Computed values

We ran rev-vdW-DF2 on a 5-atom Mo cluster on fluorinated α-Al2O3(0001), with 15.3 bridging F per nm² (lowest form found, unreacted with the surface) (remark: the same calculation in r2SCAN+rVV10 missed its lab check; rests on an intact structure that is metastable against reacting with the surface) and found that its Eb/n relative to isolated adatoms (positive = attractive) is 3.17 eV, its energy cost of splitting off one atom as an isolated adatom is 4.58 eV, its ΔE per atom relative to bulk metal is 3.44 eV, its average binding energy per atom of the supported cluster, free-atom reference (positive = bound) is 3.32 eV and its energy to split into supported clusters of 3 and 2 atoms is 4.49 eV.
We ran PBEsol on In_2 cluster on Si(111):H with each top-layer Si atom bonded to one H (lowest-lying isomer found, unreacted with the support) (remark: the same calculation in r2SCAN+rVV10 missed its lab check; rests on an intact structure that is metastable against reacting with the surface) and found that its Eb/n relative to isolated adatoms (positive = attractive) is 0.13 eV, its energy cost of splitting off one atom as an isolated adatom is 0.26 eV and its average binding energy per atom of the supported cluster, free-atom reference (positive = bound) is 1.22 eV.
When Au_4 supported on non-terminated Ge(100) with a p(2×2) buckled-dimer structure (lowest-lying isomer found, unreacted with the support) is calculated with HSE06+D3(BJ)//r2SCAN+rVV10 (remark: the same calculation in r2SCAN+rVV10 missed its lab check; may include a change of the surface itself; rests on an intact structure that is metastable against reacting with the surface; the flat form isn't level), the Eb/n relative to isolated adatoms (positive = attractive) is 0.27 eV.
When a 3-atom Rh cluster on Ru(0001) (lowest form found, unreacted with the surface) is calculated with RPBE (remark: the same calculation in r2SCAN+rVV10 missed its lab check), the Eb/n relative to isolated adatoms (positive = attractive) is 0.22 eV, the energy cost of splitting off one atom as an isolated adatom is 0.42 eV, the ΔE per atom relative to bulk metal is 0.40 eV and the average binding energy per atom of the supported cluster, free-atom reference (positive = bound) is 4.59 eV.
We ran PBEsol on Ni_3 on clean Ta-terminated θ-TaN(0001) (lowest-lying isomer found, unreacted with the support) (remark: the same calculation in r2SCAN+rVV10 missed its lab check) and found that its Eb/n relative to isolated adatoms (positive = attractive) is 0.06 eV, its energy cost of splitting off one atom as an isolated adatom is 0.16 eV, its ΔE per atom relative to bulk metal is -0.26 eV and its average binding energy per atom of the supported cluster, free-atom reference (positive = bound) is 5.72 eV.
We ran RPBE on a 3-atom Ru cluster on bare RuAl(110) (lowest form found, unreacted with the surface) (remark: the same calculation in r2SCAN+rVV10 missed its lab check) and found that its Eb/n relative to isolated adatoms (positive = attractive) is 0.28 eV, its energy cost of splitting off one atom as an isolated adatom is 0.40 eV, its ΔE per atom relative to bulk metal is 1.14 eV and its average binding energy per atom of the supported cluster, free-atom reference (positive = bound) is 4.84 eV.
When Cu(100)-supported Rh2 cluster (lowest-lying isomer found, unreacted with the support) is calculated with PBEsol (remark: the same calculation in r2SCAN+rVV10 missed its lab check), the Eb/n relative to isolated adatoms (positive = attractive) is 0.34 eV, the energy cost of splitting off one atom as an isolated adatom is 0.67 eV, the ΔE per atom relative to bulk metal is 1.48 eV and the average binding energy per atom of the supported cluster, free-atom reference (positive = bound) is 5.20 eV.
We ran RPBE on a 6-atom Ag cluster on TiN(111), with a full layer of O in the places of the next N (lowest form found, unreacted with the surface) (remark: the same calculation in r2SCAN+rVV10 missed its lab check; an idealized termination) and found that its Eb/n relative to isolated adatoms (positive = attractive) is 0.68 eV, its energy cost of splitting off one atom as an isolated adatom is 0.36 eV, its ΔE per atom relative to bulk metal is 0.80 eV, its average binding energy per atom of the supported cluster, free-atom reference (positive = bound) is 1.21 eV, its energy to split into supported clusters of 4 and 2 atoms is 1.06 eV and its energy to split into supported clusters of 3 and 3 atoms is 0.07 eV.
We ran RPBE on Ti(0001)-supported Au4 cluster (lowest-lying isomer found, unreacted with the support) (remark: the same calculation in r2SCAN+rVV10 missed its lab check; the slab's magnetism may be an artefact) and found that its Eb/n relative to isolated adatoms (positive = attractive) is 0.01 eV, its energy cost of splitting off one atom as an isolated adatom is 0.09 eV, its ΔE per atom relative to bulk metal is -1.20 eV, its average binding energy per atom of the supported cluster, free-atom reference (positive = bound) is 3.65 eV and its energy to split into supported clusters of 2 and 2 atoms is 0.13 eV.
When the Rh_5 cluster on α-cristobalite SiO2(101) (2.4 OSiMe3/nm², 2.4 OH/nm²) (lowest-lying isomer found, unreacted with the support) is calculated with PBEsol (remark: the same calculation in r2SCAN+rVV10 missed its lab check; an atom lies within the surface; may include a change of the surface itself; rests on an intact structure that is metastable against reacting with the surface), the Eb/n relative to isolated adatoms (positive = attractive) is 1.35 eV and the energy cost of splitting off one atom as an isolated adatom is 1.87 eV.
When a 6-atom Ta cluster on the bare TiC(100) surface (lowest-lying isomer found, unreacted with the support) is calculated with PBEsol (remark: the same calculation in r2SCAN+rVV10 missed its lab check; a larger cell may hold a lower, longer shape), the Eb/n relative to isolated adatoms (positive = attractive) is 1.20 eV, the ΔE per atom relative to bulk metal is 1.37 eV, the average binding energy per atom of the supported cluster, free-atom reference (positive = bound) is 7.56 eV and the energy to split into supported clusters of 4 and 2 atoms is 2.26 eV.
When a 6-atom Ir cluster on the β-Si3N4(10-10) surface terminated by 4.5 NH2 and 4.5 NH per nm² (lowest-lying isomer found, unreacted with the support) is calculated with r2SCAN+rVV10 (remark: this method missed its lab check; an atom lies within the surface; may include a change of the surface itself; rests on an intact structure that is metastable against reacting with the surface), the Eb/n relative to isolated adatoms (positive = attractive) is 2.29 eV and the energy cost of splitting off one atom as an isolated adatom is 2.89 eV.
When Al(111)-supported Pt2 cluster (lowest-lying isomer found, unreacted with the support) is calculated with PBEsol (remark: the same calculation in r2SCAN+rVV10 missed its lab check), the Eb/n relative to isolated adatoms (positive = attractive) is 0.11 eV, the energy cost of splitting off one atom as an isolated adatom is 0.23 eV and the ΔE per atom relative to bulk metal is -0.43 eV.
We ran RPBE on Ir(111)-supported W4 cluster (lowest-lying isomer found, unreacted with the support) (remark: the same calculation in r2SCAN+rVV10 missed its lab check) and found that its Eb/n relative to isolated adatoms (positive = attractive) is 0.19 eV, its energy cost of splitting off one atom as an isolated adatom is 0.12 eV, its ΔE per atom relative to bulk metal is 1.34 eV, its average binding energy per atom of the supported cluster, free-atom reference (positive = bound) is 6.32 eV and its energy to split into supported clusters of 2 and 2 atoms is 1.38 eV.
We ran PBEsol on a 6-atom Rh cluster on the bare ZrN(100) surface (lowest-lying isomer found, unreacted with the support) (remark: the same calculation in r2SCAN+rVV10 missed its lab check) and found that its Eb/n relative to isolated adatoms (positive = attractive) is 0.59 eV, its energy cost of splitting off one atom as an isolated adatom is 0.43 eV, its ΔE per atom relative to bulk metal is 0.85 eV, its average binding energy per atom of the supported cluster, free-atom reference (positive = bound) is 5.82 eV, its energy to split into supported clusters of 4 and 2 atoms is 1.09 eV and its energy to split into supported clusters of 3 and 3 atoms is 1.14 eV.
We ran r2SCAN+rVV10 on adsorbed Mo cluster of size n = 6 on an isolated MoS2 monolayer with a 1/16 fraction of S vacancies in its top S plane (lowest-lying isomer found, unreacted with the support) (remark: this method missed its lab check; each separated part has a vacancy of its own; the program warned about an electronic state) and found that its Eb/n relative to isolated adatoms (positive = attractive) is 0.11 eV and its energy cost of splitting off one atom as an isolated adatom is 0.19 eV.
When a 6-atom W cluster on monolayer WSe2 (lowest form found, unreacted with the surface) is calculated with r2SCAN+rVV10 (remark: this method missed its lab check; rests on an intact structure that is metastable against reacting with the surface), the Eb/n relative to isolated adatoms (positive = attractive) is 3.63 eV, the energy cost of splitting off one atom as an isolated adatom is 5.24 eV and the energy to split into supported clusters of 4 and 2 atoms is 6.82 eV.
We ran rev-vdW-DF2 on a 2-atom Mo cluster on the bare AlN(10-10) surface (lowest-lying isomer found, unreacted with the support) (remark: the same calculation in r2SCAN+rVV10 missed its lab check; a cluster changed between flat and heaped in this method) and found that its Eb/n relative to isolated adatoms (positive = attractive) is 1.43 eV, its energy cost of splitting off one atom as an isolated adatom is 2.86 eV, its ΔE per atom relative to bulk metal is 2.57 eV and its average binding energy per atom of the supported cluster, free-atom reference (positive = bound) is 4.19 eV.
We ran r2SCAN+rVV10 on the Ta_2 cluster on H-terminated 4H-SiC(0001) (one H per top-layer Si atom) (energetically lowest form found, including reactive binding to the surface) (remark: this method missed its lab check; it reacts with the surface, and a lower structure may well be missing) and found that its Eb/n relative to isolated adatoms (positive = attractive) is 1.16 eV, its ΔE per atom relative to bulk metal is 3.39 eV and its average binding energy per atom of the supported cluster, free-atom reference (positive = bound) is 4.92 eV.
When a 6-atom Ag cluster on Mo(110) (lowest form found, unreacted with the surface) is calculated with RPBE (remark: the same calculation in r2SCAN+rVV10 missed its lab check), the Eb/n relative to isolated adatoms (positive = attractive) is 0.06 eV, the energy cost of splitting off one atom as an isolated adatom is 0.11 eV, the ΔE per atom relative to bulk metal is -0.30 eV, the average binding energy per atom of the supported cluster, free-atom reference (positive = bound) is 2.32 eV, the energy to split into supported clusters of 4 and 2 atoms is 0.16 eV and the energy to split into supported clusters of 3 and 3 atoms is 0.20 eV.
When a 3-atom Ni cluster on bare WC(0001), ending in W (lowest form found, unreacted with the surface) is calculated with r2SCAN+rVV10 (remark: this method missed its lab check), the Eb/n relative to isolated adatoms (positive = attractive) is 0.17 eV, the energy cost of splitting off one atom as an isolated adatom is 0.41 eV, the ΔE per atom relative to bulk metal is 0.12 eV and the average binding energy per atom of the supported cluster, free-atom reference (positive = bound) is 4.72 eV.
When W(110)-supported Mo6 cluster (lowest-lying isomer found, unreacted with the support) is calculated with RPBE (remark: the same calculation in r2SCAN+rVV10 missed its lab check), the Eb/n relative to isolated adatoms (positive = attractive) is 0.27 eV, the energy cost of splitting off one atom as an isolated adatom is 0.51 eV, the ΔE per atom relative to bulk metal is 0.33 eV, the average binding energy per atom of the supported cluster, free-atom reference (positive = bound) is 5.32 eV, the energy to split into supported clusters of 4 and 2 atoms is 0.58 eV and the energy to split into supported clusters of 3 and 3 atoms is 0.83 eV.
When W_4 adsorbed on pristine β-Mo2N(001) (lowest-lying isomer found, unreacted with the support) is calculated with r2SCAN+rVV10 (remark: this method missed its lab check; rests on an intact structure that is metastable against reacting with the surface; the slab's magnetism may be an artefact), the Eb/n relative to isolated adatoms (positive = attractive) is 0.96 eV, the energy cost of splitting off one atom as an isolated adatom is 1.78 eV, the ΔE per atom relative to bulk metal is 2.07 eV, the average binding energy per atom of the supported cluster, free-atom reference (positive = bound) is 6.28 eV and the energy to split into supported clusters of 2 and 2 atoms is 2.48 eV.
When a 2-atom Ru cluster on bare Si0.5Ge0.5(100), with buckled dimers (p(2×2)) (energetically lowest form found, including reactive binding to the surface) is calculated with rev-vdW-DF2 (remark: the same calculation in r2SCAN+rVV10 missed its lab check; may include a change of the surface itself; an atom lies within the surface; it reacts with the surface, and a lower structure may well be missing), the Eb/n relative to isolated adatoms (positive = attractive) is 0.72 eV, the ΔE per atom relative to bulk metal is 1.07 eV and the average binding energy per atom of the supported cluster, free-atom reference (positive = bound) is 6.09 eV.